{"compound": "ordered MoS1.5Se0.5", "space_group": "C2/m", "system": "2D slab, 3 layers", "method": "r2SCAN+D3(BJ)", "remark": "doubtful", "CBM depth below vacuum [eV]": 4.09}
{"compound": "Sr2NF", "space_group": "R-3m", "system": "(11-20) surface, 7.6 Å film", "method": "PBE", "mean NN distance [Å]": 2.445, "slab thickness between the outermost nuclei [Å]": 5.601, "smallest interatomic separation [Å]": 2.408}
{"compound": "GeSc2Se2Te2", "space_group": "Imm2", "system": "(100) surface, 8.5 Å film", "method": "PBE", "CBM depth below vacuum [eV]": 4.08}
{"compound": "KRbSn2O3", "space_group": "R-3m", "method": "PBE", "calculated density [g/cc]": 4.104, "mean NN distance [Å]": 2.362, "a [Å]": 6.166, "unit cell dimension c [Å]": 15.12, "mean bond length at the Rb site for 6-fold coordination [Å]": 3.085, "mean bond length at the K site for 6-fold coordination [Å]": 3.083}
{"compound": "ordered W0.5Mo0.5Ru3", "space_group": "P-6m2", "method": "PBEsol", "DOS within ~0.4 eV of EF [states/eV per atom]": 0.977}
{"compound": "AlGaMgO4", "space_group": "R3m", "system": "(11-20) facet, 4.7 Å film", "method": "PBEsol", "valence band maximum below the vacuum level [eV]": 6.50}
{"compound": "HgZnSSe", "space_group": "P3m1", "system": "(11-20) surface, 8.0 Å film", "method": "PBEsol+U", "CBM depth below vacuum [eV]": 4.38}
{"compound": "rock-salt CeS", "system": "(110) facet, 22.1 Å film", "method": "SevenNet-0 (machine-learned potential)", "specific surface energy [J m⁻²]": 1.02}
{"compound": "SiCO4", "space_group": "P1", "system": "B substituting for C (site 1 of 2), 1 in 4", "method": "PBEsol", "a [Å]": 4.452, "cell parameter along the b axis [Å]": 6.219, "unit cell dimension c [Å]": 6.230, "mean dopant–neighbour distance over the 4 closest atoms [Å]": 1.459, "relative change in volume per atom [%]": 2.749}
{"compound": "Ga4Al3As7", "space_group": "Cm", "system": "neutral Al-site vacancy (V_Al) (site 1 of 3), 28-atom cell, from the pure elements", "method": "PET-OMat-S (machine-learned potential)", "defect formation energy [eV]": 3.54}
{"compound": "LaPdPt4", "space_group": "Cmmm", "method": "PBEsol", "cell volume per atom [Å^3/atom]": 18.2}
{"compound": "monoclinic HfO2", "space_group": "P21/c", "system": "(001) surface, 7.9 Å film", "method": "PBE", "CBM depth below vacuum [eV]": 2.88, "lab value": "HfO2 (phase not stated): electron affinity 2.5 eV"}
{"compound": "zinc-blende Si0.5Ge0.5", "space_group": "F-43m", "method": "vdW-DF-cx", "cell volume per atom [Å^3/atom]": 21.2}
{"compound": "ordered In0.4Ga0.2Al0.4P", "space_group": "Cm", "system": "neutral P-site vacancy (V_P) (next to 2 Al and 2 Ga), 30-atom cell", "method": "PBE+D3", "remark": "doubtful", "cell spin magnetic moment [Bohr magnetons]": 0.288, "maximum site-projected spin moment [Bohr magnetons]": 0.029}
{"compound": "CoCuAl2", "space_group": "P4/mmm", "system": "(110) facet, 10.2 Å film", "method": "PBEsol", "magnetic moment [Bohr magnetons per atom]": 0.10}
{"compound": "ordered Hf0.75Zr0.25O2", "space_group": "I-42m", "system": "neutral interstitial Zr (Zr_i), 24-atom cell, from the pure elements", "method": "SevenNet-0 (machine-learned potential)", "defect formation energy [eV]": 4.70}